Calculated properties

Formula, Symmetry, System, experiment, Theory, Work function [eV]
beta-Sn, I41/amd, "(110) surface, 6.2 Å film", "Sn (I41/amd): work function = 4.4 eV (W0 in W = W0 + alpha T, extrapolated to 0 K, thermionic emission)", DFT (PBEsol), 4.17